Simulation summary

Q: What does r²SCAN+rVV10 give for Gd2GeAt2 (P-3m1)?
A: The mass per unit volume is 7.72 g/cc and the formation energy E<sub>f</sub> calculated with spin–orbit coupling (SOC) is -1.156 eV atom⁻¹.